* wurtzite ZnTe (P63mc), Ag substituting for Zn, 1 in 18: optB86b-vdW (remark: doubtful: it includes the strain energy of another functional's geometry) ΔE_sub 1.25 eV
* Sr3Al2Si2 (Immm, no. 71), Sn substituting for Si, 25% Sn substitution: DFT-PBEsol density of states N(E) averaged over approximately EF ± 0.4 eV 0.368 states/eV per atom
* Rb3WO3F3 (R3), H substituting for O, 1 in 9: r2SCAN+rVV10 net spin magnetic moment per cell 1 μB
* Cu7Al (Fm-3m, no. 225), neutral Al-site vacancy, 32 atoms per supercell: DFT (r2SCAN) average outward breathing displacement of the defect's nearest neighbours -0.038 Å, largest host-atom relaxation distance 0.038 Å
* SnGe (P63mc), (10-10) surface, 11.2 Å film, hydrogen-capped: HSE12s (remark: doubtful: this k-mesh is coarse for a metal) ionization potential (IP) 4.73 eV
* SrAu2Al2, thin (100)-oriented layer, about 9 Å thick, orientation given in the ordered crystal's axes, with germanium in place of the outermost aluminum: DFT-PBEsol mean nearest-neighbour (NN) spacing 2.692 Å, distance between the outermost atomic planes 6.614 Å, first-neighbor distance from a substitutional site to the film's host atoms 2.562 Å
* PdBi2MnO6 (R3, no. 146), Cr substituting for Mn, 1 out of 4: DFT (r2SCAN) (remark: not the ground state; doubtful: the run may have ended in a false, metastable or unconverged electronic or spin state) a-axis lattice constant 5.634 Å, unit-cell parameter c 13.76 Å, average distance from the dopant site to its 6 nearest neighbors 1.962 Å, ΔV/V (per-atom volumes) -0.432 %
* Sc4IrNi2Zn (R-3m, no. 166): rMS-RPBEl density of states N(E) averaged over approximately EF ± 0.4 eV 0.611 states/eV per atom